## gaseous SeMeCl, name: chloro(methyl)selenium
ωB97X-D3(BJ) results
zero-point energy: 1.056 eV
lowest harmonic wavenumber: 172 cm-1
highest harmonic wavenumber: 3200 cm-1